Computed values

| compound | space group | case | method | result | lab value |
|---|---|---|---|---|---|
| NiCuRh8 | P4/mmm | at 16 GPa | PBEsol | optical reflectance for 589 nm light 81.71 %; n at 589 nm 2.092; n at 193 nm 0.851; extinction coefficient κ (λ = 193 nm) 2.079 | - |
| AlGa3NSb3 | R3m | constrained to the Ga3AlNAs3 lattice | r²SCAN | optical reflectance for 589 nm light 28.68 %; n at 589 nm 3.247; extinction coefficient κ (λ = 589 nm) 0.415; n at 193 nm 1.315; extinction coefficient κ (λ = 193 nm) 2.782 | - |
| Cr3Ni | Pm-3n | +1% biaxial strain in the (001) plane | r²SCAN+rVV10 | optical reflectance for 589 nm light 71.20 %; n at 589 nm 3.451; extinction coefficient κ (λ = 589 nm) 5.303; n at 193 nm 0.837; extinction coefficient κ (λ = 193 nm) 2.402 | - |
| Au5Nb3 | P4/mmm | - | BEEF-vdW | optical reflectance for 589 nm light 56.36 %; n at 589 nm 3.462; extinction coefficient κ (λ = 589 nm) 3.438; n at 193 nm 1.775; extinction coefficient κ (λ = 193 nm) 2.260 | - |
| ZnN | F-43m | - | r²SCAN | optical reflectance for 589 nm light 87.54 %; n at 589 nm 0.364; extinction coefficient κ (λ = 589 nm) 3.135; n at 193 nm 1.940; extinction coefficient κ (λ = 193 nm) 0.317 | - |
| MgTe | P4_2/mnm | under uniaxial strain of -1% in the [100] direction | HSE06+BSE | optical reflectance for 589 nm light 21.58 %; n at 589 nm 2.735 | - |
| TiAlO3 | Pnma | +1.5% biaxial strain in the (001) plane | r²SCAN | optical reflectance for 589 nm light 9.906 %; n at 589 nm 1.915; extinction coefficient κ (λ = 589 nm) 0.066; n at 193 nm 2.420; extinction coefficient κ (λ = 193 nm) 1.226 | - |
| CrLa2MgO6 | R-3 | (0001)-plane biaxial strain: -1.6% | r²SCAN | optical reflectance for 589 nm light 15.50 %; n at 589 nm 2.276; extinction coefficient κ (λ = 589 nm) 0.206; n at 193 nm 2.409; extinction coefficient κ (λ = 193 nm) 1.262 | - |
| RuHf3 | Pm-3n | - | PBEsol | optical reflectance for 589 nm light 65.58 %; n at 589 nm 4.107; extinction coefficient κ (λ = 589 nm) 4.652; n at 193 nm 1.829; extinction coefficient κ (λ = 193 nm) 2.165 | - |
| Co5IrMo2 | Amm2 | - | PBEsol | optical reflectance for 589 nm light 65.92 %; n at 193 nm 1.017 | - |
| HfS2 | P6_3/mmc | constrained to the TiS2 lattice | LDA | optical reflectance for 589 nm light 24.32 %; n at 589 nm 2.165; extinction coefficient κ (λ = 589 nm) 1.194; n at 193 nm 2.716; extinction coefficient κ (λ = 193 nm) 1.810 | unstrained HfS2 (P-3m1): refractive index 2.49 |
| AgLaKFrCl6 | F-43m | - | TM | optical reflectance for 589 nm light 9.259 %; n at 589 nm 1.875; extinction coefficient κ (λ = 589 nm) 0.000; n at 193 nm 1.923; extinction coefficient κ (λ = 193 nm) 1.143 | - |